Computed values

amorphous In-Ga-Zn oxide (In:Ga:Zn = 3:1:2), In atom (bonded to 6 O; to 5 O without the defect; 3.77 Å from the defect) at interstitial H (charge +1; as a hydroxyl; nearest metals In at 2.6 Å, In at 2.7 Å, Ga at 2.9 Å, In at 3.0 Å and Ga at 3.1 Å)
functional: LAK on r2SCAN geometries
remark: such values missed their lab check, which had only other elements; a learned potential made the glass
¹¹⁵In nuclear quadrupole coupling constant (C_Q): -415 MHz

In2O3 (cubic, Ia-3) with a substitutional F content of 9.5×10²⁰/cm³ (2.08% of O lattice sites), neutral dopants arranged periodically, fixed undoped r2SCAN cell, without spin-orbit interaction
functional: HSE06 on r2SCAN geometries
remark: not checked against measurements
rigid-band Fermi level above the CBM of the pristine host at the same electron density: 1.201 eV
g(EF) of the undoped host in the rigid-band model at equal electron concentration: 1.5e+21 per eV per cm³

gas-phase reaction Ga(dmap)3 + H2O → Ga(OH)(dmap)2 + Hdmap, dmap: 1-dimethylamino-2-propoxo
functional: PBE0-D3(BJ)
remark: not checked against measurements; the barrier from the reactants' complex may be much higher
one-step activation enthalpy at 298 K relative to the separated reactants: 10.7 kJ/mol
ΔS‡ (298 K, 1 bar), one step, relative to separated reactants: -179 J/(mol K)

SiO2 on Si(001) (model 2), Si atom (bonded to 1 H at 1.49 Å, 1 O at 1.64 Å and 2 Si at 2.32 to 2.47 Å; bonded to the added H; 1.5 Å into the Si from the interface) at interstitial H (charge 0; spin moment 1 μB; 1.9 Å into the Si from the interface) in a stack
functional: PBEsol ΔSCF on HSE06 geometries
remark: atoms' shifts narrowly missed their lab check; one small model of the interface; the mean of any spin-split line; the frozen core made Si's shifts 12% too large in test molecules
Si 2p core-level shift relative to the same atom in the defect-free structure: -0.22 eV

2×1-reconstructed silicon (001) surface passivated with hydrogen, neutral N atom on Si's site, 2.36 nm² supercell
functional: r2SCAN+rVV10
remark: includes a rearrangement of the surface; the dopant has lost some of that site's bonds
mean length of the N atom's bonds to the host (in the second atomic layer): 1.80 Å

Si4O5N2 in non-crystalline form, one CO molecule, bottleneck geometry for a single cell: centre to nearest atom of the empty glass 1.98 Å, ring composition 6 Si, 1 N and 5 O, shortest guest–glass separation C···O 2.39 Å
functional: transition-state theory on r2SCAN+rVV10
remark: not checked against measurements; a learned potential made the glass; for the intact gas, which may also react with the glass; uncertain by an order of magnitude or more; a real film may be far more permeable
log₁₀ gas permeability in mol·m/(m²·s·Pa), that cell, dilute limit, 25 °C: -42.4
log₁₀ gas permeability in mol·m/(m²·s·Pa), that cell, dilute limit, 200 °C: -32.5
log₁₀ gas permeability in mol·m/(m²·s·Pa), that cell, dilute limit, 400 °C: -27.4
log₁₀ gas permeability in mol·m/(m²·s·Pa), that cell, dilute limit, 900 °C: -22.1

AlN(0001), with NH2 on three in four of the top Al atoms and NH3 on the rest, carrying the product of Mo(CO)6 → Mo(CO)5* + CO, H2 adsorbed, 1.00 nm² supercell
functional: transition-state theory on optB88-vdW//r2SCAN+rVV10
remark: not checked against measurements; the polar slab has an unscreened field
Arrhenius parameter Ea of molecular desorption at 250 °C: 0.02 eV
log10(k_des/s⁻¹) for molecular desorption at 150 °C: 11.5
log10(k_des/s⁻¹) for molecular desorption at 250 °C: 11.6
log10(k_des/s⁻¹) for molecular desorption at 350 °C: 11.6
log10(k_des/s⁻¹) for molecular desorption at 450 °C: 11.6

gas-phase ion-pair formation e⁻ + Ru(PMe3) → Ru⁻ + PMe3⁺ + e⁻
functional: CCSD(T)//ωB97X-D3(BJ)
remark: not checked against measurements; an atom's spin-orbit lowering may be too small
Eth (thermochemical, 0 K): 8.43 eV

(111)-oriented CoSi2 with a bare surface ending in the atomic planes Si, Co, Si, surface Si atom (bonded to 3 Co, and to O of the adsorbate; 0.1 Å above the adsorbate-free surface's top heavy atom) beside intact adsorbed SiMe3(OMe), at a coverage of 0.91/nm²
functional: RPBE ΔSCF on r2SCAN+rVV10 geometries
remark: its lab check passed, but had no case like this
Si 2p3/2 XPS peak position on a Fermi-referenced binding-energy scale calibrated with one measured line: 99.60 eV
ΔEB(Si 2p3/2) relative to the substrate line: 0.10 eV

amorphous Si3N4 with surface densities of 4.3 NH2 and 4.3 NH per nm², reaction N-H* + HfCp(NMe2)3 → N-Hf(C5H5)(NMe2)2* + HNMe2 (HfCp(NMe2)3 = (cyclopentadienyl)tris(dimethylamido)hafnium) at a full inhibitor layer of acetic acid (bound by AcOH + NH2* → C2H3O2* + NH3; 4.3 per nm²), 1.16 nm² supercell, gas pressure 10 Pa
functional: transition-state theory on HSE06-D3(BJ)//r2SCAN+rVV10
remark: not checked against measurements; a spectator ligand has slipped on or left its metal; from a constrained structure, not a true saddle; its edge-sharing tetrahedra may be unusually reactive; one patch of a glass that a learned potential made; the slab has a lower form; with estimated vibrations
log₁₀ of the net reaction rate per surface site (s⁻¹) at 150 °C, side reactions ignored: -23.3
log₁₀ of the net reaction rate per surface site (s⁻¹) at 250 °C, side reactions ignored: -19.7
log₁₀ of the net reaction rate per surface site (s⁻¹) at 350 °C, side reactions ignored: -17.2

gaseous TeCl3, name: tellurium trichloride
functional: ωB97M-V//ωB97X-D3(BJ)
remark: not checked against measurements
VIE: 9.36 eV
adiabatic ionization potential: 7.78 eV
EA (vertical): 3.04 eV
anion VDE: 4.01 eV

amorphous InZnO_x (In/Zn = 1/1), O atom (bonded to 1 In and 3 Zn; 3.27 Å from the defect) at an O vacancy (charge 0; the missing O was bonded to 1 In and 3 Zn; nearest metals Zn at 1.4 Å, Zn at 1.8 Å, Zn at 1.9 Å, In at 2.3 Å and Zn at 3.0 Å)
functional: r2SCAN
remark: such values missed their lab check; a learned potential made the glass
¹⁷O quadrupole coupling constant (C_Q): -2.19 MHz
electric field gradient asymmetry parameter: 0.86